Compound & Space group & Functional & Result \\
\hline
Cd3ZnO4 & Pm & BLYP & volume 16.4 Å³/atom \\
Nb3B2 & P4/mbm & r²SCAN & formation energy -0.72 eV/atom \\